Calculated properties

Sc3Tl [Pm-3m] by SevenNet-l3i5 (machine-learned potential) -> E_form -0.2 eV atom⁻¹